DFT results

RhAl [Pm-3m], Pd on Al's site by RPBE on r²SCAN geometries (remark: not checked against measurements; may not be converged with the cell's size) → dissolution energy of Pd with elemental bulk Pd and Al as reference states 1.76 eV
α-GaN, As_N–V_N center, total magnetic moment 1 μB for q = +2 and 0 μB for q = +1 by HSE06 hybrid DFT (remark: one charge is never the lowest (negative U); such values missed their lab check) → emission bandwidth at 0 K for electron capture by a center of charge +2 0.40 eV
amorphous oxide of In and Ga in the atomic ratio 1:2, In atom (bonded to 5 O and 1 H; to 5 O without the defect; 1.91 Å from the defect) at interstitial H (charge -1; as H on metal; nearest metals Ga at 1.7 Å, In at 1.9 Å, Ga at 3.1 Å, Ga at 3.2 Å and In at 3.2 Å) by LAK on r²SCAN geometries (remark: such values missed their lab check, which had only other elements; a learned potential made the glass; usually not the lowest form at this charge; includes a lasting rearrangement of the glass) → ¹¹⁵In nuclear quadrupole coupling constant (C_Q) 132 MHz
SiHCl₂–Cl bond-breaking step SiHCl₃* → SiHCl₂* + Cl* on Si-terminated t-WSi₂(112) with 9.6 CO nm⁻² preadsorbed, cell cross-section 1.24 nm^2 by RPBE//rev-vdW-DF2 (remark: the layer has a lower arrangement that the search missed; the surface itself rearranges; counts from the reactant's rearranged layer; the top may be too high, as its layer is in a higher form than the reactant's; the search may have missed a lower arrangement of the layer; may include a further rebuilding of the surface; the layer is metastable) → saddle-point energy with respect to the gaseous reactant 2.42 eV
metathesis reaction SnCl₂ + Ga(CH₃)₃ → Sn(CH₃)Cl + Ga(CH₃)₂Cl in the gas phase by ωB97M-V//ωB97X-D3(BJ) (remark: not checked against measurements) → heat of reaction ΔH at 298 K 5.3 kJ mol⁻¹, ΔrG(100 °C, 1 bar) 2.3 kJ mol⁻¹, ΔrG(200 °C, 1 bar) 1.2 kJ mol⁻¹, ΔrG(300 °C, 1 bar) 0.2 kJ mol⁻¹, ΔrG(400 °C, 1 bar) -0.9 kJ mol⁻¹
isolated Si atom on suspended monolayer h-BN with one B monovacancy, in the landing configuration by rev-vdW-DF2 on r²SCAN+rVV10 geometries → net spin moment 1 μ_B
clean monoclinic HfO₂(001), ordered monolayer of the thiol C6HF5S (R-SH → RS* + H*, R = pentafluorophenyl, H* on a surface anion) by r²SCAN+rVV10 on rev-vdW-DF2 geometries (remark: not checked against measurements; the surface may rebuild to a lower form; a small difference, which magnifies errors; at one density or more, includes a rearrangement of the surface; at one density or more, the reference surface relaxed to a lower form) → reaction energy per additional molecule as coverage goes from 1.90 to 2.53 nm⁻² (negative if favourable) -2.1 eV
Sc(Me-amd)Cp2 adsorbed on Al/Sc-terminated Al3Sc(111) precovered with 6.9 CH3 per nm², 2.03 nm² cell, Me-amd: N,N'-dimethylacetamidinate by rev-vdW-DF2 → q_ads (Bader) -0.03 e, ΔΦ (after minus before adsorption) 0.00 eV, highest-frequency harmonic mode of the adsorbate 3149 cm⁻¹
amorphous In-Ga-Zn oxide (In:Ga:Zn = 1:3:2), O atom (bonded to 1 In and 2 Ga at 1.85 to 2.32 Å), defect-free, quenched sample 6 by r²SCAN with semicore states (remark: such values missed their lab check; a learned potential made the glass) → oxygen-17 quadrupolar coupling C_Q 5.77 MHz
hydroxyl-covered α-Al₂O₃(0001) surface bearing 15.3 bridging OH groups nm⁻², reaction O-WCl4* + H2O → O-WCl3(OH)* + HCl (co-reactant's ligand exchange; following O-H* + WCl5 → O-WCl4* + HCl; the grafted W is bonded to one O of the surface), periodic surface cell, 1.37 nm² by transition-state theory on HSE06-D3(BJ)//r²SCAN+rVV10 (remark: r2SCAN+rVV10 missed its lab check on barriers) → log10 of the rate constant in s⁻¹ from the adsorbed state at 300 °C 5.0, log10 of the rate constant in s⁻¹ from the adsorbed state at 400 °C 6.1
the reaction RuCl2(CO)3* → RuCl2(CO)2* + CO* on Ru(0001) precovered with 3.9 Cl per nm², 1.02 nm² cell by harmonic transition-state theory on rev-vdW-DF2 (remark: this method missed its lab check on clean surfaces' barriers; the saddle has no imaginary mode on a rigid slab; the layer rearranges into a higher form than its reference, and a lower one may exist; any barrier to entering the layer is left out; may be too fast, as any rise to the separated fragments isn't counted) → log₁₀ of the reaction probability per gas-surface collision at 300 °C, without blocking by the layer 0.0
polar orthorhombic Hf₀.₅Zr₀.₅O₂ (space group 29) with cation-site Sr at 3.12% and compensating O vacancies on 1.56% of the O sublattice, (111) layer under equibiaxial strain of +1%, one Zr₁₆Hf₁₅SrO₆₃ special quasi-random cell, domain-wall-free switching through Pbcm with oxygen displaced across the cation layers by DFT-LDA (remark: not checked against measurements) → switching barrier Eb 152.3 meV per formula unit, ΔE between final and initial polarization states, E_final − E_initial, with dopants kept on their original sites 0.6 meV per formula unit, ½ΔP on switching, c-axis component 66.3 μC/cm2
YAG (Y3Al5O12) [Ia-3d], Co on Y's site by r²SCAN with HSE06 band edges (remark: this method missed its lab check on levels) → zero-phonon line for electron capture in charge state 0 4.03 eV, relaxation energy for electron capture in charge state 0 0.91 eV, mean phonon energy Eph for capture of an electron by the 0 charge state 71 meV, lower-bound estimate of the Huang–Rhys parameter S for electron trapping in charge state 0 12.8, configuration-coordinate crossing-point barrier for electron capture by the 0 charge state 2.69 eV, emission bandwidth at 300 K for electron capture by a center of charge 0 0.64 eV
the reaction SiH3CH3* → SiH2CH3* + H* on Ru/Si-terminated CsCl-type RuSi(110) precovered with 13.4 O per nm², 0.97 nm² cell by r²SCAN+rVV10//rev-vdW-DF2 (remark: the same calculation in rev-vdW-DF2 missed its lab check on clean surfaces' barriers; the surface itself rearranges; the layer rearranges into a lower form than its reference; it may split as it lands; the layer has a lower arrangement that the search missed; counts from the reactant's rearranged layer; the top may be too high, as its layer is in a higher form than the reactant's; may include a further rebuilding of the surface; the barrier may be too low, as DFT didn't follow the whole path) → forward barrier Ea,fwd, referenced to the adsorbed reactant 1.34 eV
a-In–Ga–Zn–O with cation ratio In:Ga:Zn = 3:2:1, H atom (neighbours Ga at 1.64 Å (which has 4 O), Zn at 1.68 Å (3 O); nearest O at 2.43 and 2.59 Å) at an O vacancy holding one H (charge 0; as H on metal; the missing O was bonded to 1 In, 1 Ga and 2 Zn; nearest metals Zn at 1.9 Å, Ga at 1.9 Å, Zn at 2.4 Å, In at 2.4 Å and Ga at 2.6 Å) by HSE06 on r²SCAN geometries (remark: a learned potential made the glass; this form is never the stable one in HSE06) → s-orbital spin population in the atom's PAW sphere 0.004 electrons
a-In–Ga–Zn–O with cation ratio In:Ga:Zn = 1:4:1, O atom (bonded to 3 Ga at 1.87 to 1.89 Å), sample 5, generated by quenching, no defect introduced by LAK on r²SCAN geometries (remark: such values missed their lab check; a learned potential made the glass) → oxygen-17 quadrupolar coupling C_Q 5.45 MHz
rhombohedral BaTiO₃, Li_Ti defect by HSE06 hybrid DFT (remark: the host's gap is unsure) → (+/0) level relative to the valence band maximum 0.68 eV, (+/0) level's depth below the conduction band minimum 3.47 eV
wurtzite AlN [P6₃mc], W_Al defect, charge -1, spin 2, about Cs symmetry, nucleus: W with 4 N at 2.03 to 2.17 Å, part of the defect and with the most spin by PBEsol on HSE06 geometries (remark: transition-metal guests' couplings missed their lab check; sensitive to the k-mesh; the orbital term is left out, and may be large; the isotropic part lacks core polarization) → axial part b of the tungsten-183 hyperfine interaction (A∥ = a_iso + 2b) -10.6 MHz
a Si vacancy near the interface of SiO2 on relaxed Si0.5Ge0.5(001), 3.3 Å into the Si0.5Ge0.5 from interface 2, at a site bonded to 2 Ge + 2 Si by HSE06 hybrid DFT (remark: one site in one model) → total spin magnetization in charge state -2 0.00 μ_B, d(Ge–Ge), shortest across the vacancy in the -2 charge state 2.69 Å
a-Hf₂Si₂O₅N₂, reaction Hf-O + H2 → Hf-H + H-O of one molecule with one Hf-O bond, one representative bond, d(Hf–O) = 2.17 Å, attacked Hf bound to 6 O + 1 N, leaving O to 1 Si + 2 Hf, angles to the bond at O = 98°, 121° by r²SCAN+rVV10 (remark: this method missed its lab check on reaction energies; a learned potential made the glass; other bonds change too; the search is unsure in glasses with a metal; the attacked bond doesn't fully break) → overall reaction energy from the free gas molecule and guest-free glass to the product (negative if downhill) 1.75 eV
GaSe/GaSe bilayer at 0° twist with its top layer translated halfway from AbbA BccB to AbbA CaaC registry, out-of-plane pressure of 8 GPa, stacking labeled bottom to top, anions in uppercase by r²SCAN+rVV10 (remark: not checked against measurements) → energy (enthalpy) referenced to the AbbA BccB stacking 79.51 meV per unit cell, spacing of the atomic planes bounding the van der Waals gap 2.737 Å
amorphous oxide of Ga and Zn in the atomic ratio 2:1, O atom (bonded to 2 Ga and 1 Zn; 3.40 Å from the defect) at interstitial H (charge +1; as a hydroxyl; nearest metals Zn at 2.4 Å, Ga at 2.4 Å, Ga at 2.6 Å, Zn at 2.6 Å and Ga at 2.8 Å) by r2SCAN meta-GGA (remark: not checked against measurements; a learned potential made the glass; includes a lasting rearrangement of the glass; without the cell's charged background, about 0.2 eV higher per unit of positive charge; with the core hole its sign may differ) → initial-state ΔBE(O 1s) vs. the O mean in the defect-free film -0.09 eV, initial-state ΔBE(O 1s) vs. the same atom without the defect 0.05 eV
a-TeO₂, reaction Te-O + HF → Te-F + H-O of one molecule with one Te-O bond, for the bond with the lowest-energy transition state found by r²SCAN on r²SCAN+rVV10 geometries (remark: barely checked against measurements; a learned potential made the glass; probably about 0.2 eV too low, to judge by coupled cluster on molecules; the molecule may have easier ways to react) → transition-state energy above the molecule's lowest state beside the bond 0.56 eV
surface reaction SiH₄* → SiH₃* + H* over Mo(110) in the presence of 2.3 adsorbed acac groups per nm², 1.75 nm² cell, acac: acetylacetonate by optB88-vdW//rev-vdW-DF2 (remark: the same calculation in rev-vdW-DF2 missed its lab check on clean surfaces' barriers; an adsorbed state may be short-lived; it may split as it lands; the layer has a lower arrangement that the search missed; no saddle, as the path falls straight to the products) → energy barrier of the proposed pathway from the adsorbed reactant 0.04 eV